First-principles data

crystal & system & theory & remark & result \\
\hline
α-cristobalite SiO2(101) surface with a single-silanol density of 4.9 nm⁻² & reaction O-SiMe3* + Zr(NMe2)4 → O-Zr(NMe2)3* + SiMe3(NMe2) (inhibitor's displacement; following O-H* + SiMe3(NMe2) → O-SiMe3* + HNMe2; the grafted Si is bonded to one O of the surface), 1.63 nm² slab cell & r²SCAN+rVV10 & not checked against measurements; a barrierless path may exist; includes a rearrangement after desorption; the saddle may be that of another motion & overall barrier height, largest energy difference between any state and a later, higher one, counting desorption 1.80 eV \\
NH2/NH-terminated β-Si3N4(0001) (6.0 and 6.0 nm⁻², respectively) & reaction N-H* + N-Ga(NH2)2* → (N)2Ga(NH2)* + NH3 (condensation; following N-H* + GaMe3 → N-GaMe2* + CH4 and then N-GaMe2* + NH3 → N-GaMe(NH2)* + CH4 and then N-GaMe(NH2)* + NH3 → N-Ga(NH2)2* + CH4; the grafted Ga is bonded to one N and one NH2 of the surface), periodic cell with a 1.50 nm² cross section & RPBE//r²SCAN+rVV10 & not checked against measurements; a higher saddle may lie on the way; the path ends above the lowest product, and the step's own rise may be far lower; the saddle covers only part of the step & largest energy rise from any state to any later state along the reaction coordinate, including product desorption 0.68 eV \\
hydrogen in-diffusion at Mo(111) & 15.5 H/nm² (8/cell), weakest-bound adatom, surface → subsurface (≤ 2.15 Å deep), most stable site of each, rest on the surface & RPBE on rescaled rev-vdW-DF2 geometries & not checked against measurements; a lower route may have been missed & overall ΔE‡ (no ZPE correction) 0.88 eV \\
fluorinated (-111) facet of m-HfO2 carrying 18.3 F per square nanometre & ligand transfer F* + SiHCl(CH3)2 → H* + SiFCl(CH3)2, which hands H to a top Hf atom (originally bonded to 5 F and 3 O), lateral cell area of 1.31 nm² & r²SCAN+rVV10 & this method missed its lab check on barriers; the product has a lower form; the starting site has a lower form; the surface is metastable, as it has a lower form & maximum energy climb along the path through desorption, from any state to a later one 1.44 eV \\
N out-diffusion at the Al-terminated γ-TiAl(110) surface & indices of the four-atom cell, 1.5 N atoms/nm², from its most stable site 2.15 to 5 Å deep to that up to 2.15 Å deep & r²SCAN+rVV10 on rescaled rev-vdW-DF2 geometries & not checked against measurements; the slab may have a lower magnetic state & overall ΔE‡ (no ZPE correction) 2.36 eV \\
inward diffusion of C at the Al-terminated Al3Ta(110) surface & 1.4 C atoms/nm², from its most stable site up to 2.15 Å deep to that 2.15 to 5 Å deep & r²SCAN+rVV10 on rescaled rev-vdW-DF2 geometries & not checked against measurements; a whole plane shifted sideways, so it may depend on the slab's size; a lower route may have been missed & overall ΔE‡ (no ZPE correction) 2.67 eV \\
inward diffusion of F at the stepped Rh(211) surface & 1.4 F atoms/nm², from its most stable site on the surface to that up to 2.15 Å deep & r²SCAN+rVV10 on rescaled rev-vdW-DF2 geometries & not checked against measurements; the slab may have a lower magnetic state; the saddle leads to a state with a displaced host atom & overall ΔE‡ (no ZPE correction) 4.27 eV \\
HfF4(100) & ligand transfer F* + AlCl(CH3)2 → CH3* + AlFCl(CH3), which hands CH3 to a top Hf atom (originally bonded to 6 F; already with 2 CH3 in place of as many F), 1.52 nm² cell & ωB97M-V//r²SCAN+rVV10 & r2SCAN+rVV10 missed its lab check on barriers; a lower path may exist; other bonds change too; the barrier may be largely the molecule's release from another site; the product has a lower form & maximum energy climb along the path through desorption, from any state to a later one 3.27 eV \\
nitrogen in-diffusion at Nb(110) & N coverage 1.6 atoms/nm², from the most stable surface site to the most stable subsurface site up to 2.15 Å deep & rev-vdW-DF2 & this method missed its lab check & overall ΔE‡ (no ZPE correction) 1.25 eV; zero-point vibrational energy (ZPVE) correction to the barrier height -0.02 eV; frequency factor at 300 °C 6.5e+12 s⁻¹ \\